Ba6Hf5TiO18 (P-3m1)
functional: r2SCAN
formation energy: -3.61 eV/atom

Cr3Si-type Nb3Sb
functional: r2SCAN
formation energy: -0.36 eV/atom

Cs2HfTe3 (Cmcm)
functional: r2SCAN+rVV10
formation energy: -1.23 eV/atom

Y2C (R-3m)
functional: PBEsol
formation energy: -0.33 eV/atom

CsKSnF4 (Pnma)
functional: r2SCAN+rVV10
formation energy: -2.78 eV/atom

(BrCl)2(BrF3) (Cm)
functional: r2SCAN+rVV10
formation energy: -0.50 eV/atom

NaHg (Fd-3m)
functional: r2SCAN
formation energy: -0.24 eV/atom
experimental value: NaHg (Cmcm): formation enthalpy -42.6 kJ/mol (298 K)

Ba2Cd3Sb4 (C222)
functional: r2SCAN
formation energy: -0.62 eV/atom

LaPtAlSi (Cmcm)
functional: r2SCAN+rVV10
formation energy: -1.12 eV/atom

Ra2PtAu (Amm2)
functional: r2SCAN
formation energy: -0.72 eV/atom

Na2Sr6N3 (R-3m)
functional: r2SCAN
formation energy: -0.56 eV/atom

KCu3Se2 (C2/m)
functional: r2SCAN+rVV10
formation energy: -0.51 eV/atom

Pt4PbSb7 (R3)
functional: r2SCAN
formation energy: -0.46 eV/atom

Os2CuBe7Si2 (R3m)
functional: r2SCAN
formation energy: -0.24 eV/atom

Lu2CoBe2B6 (Cmmm)
functional: r2SCAN
formation energy: -0.53 eV/atom

GaZrF7 (Cmme)
functional: r2SCAN
formation energy: -3.51 eV/atom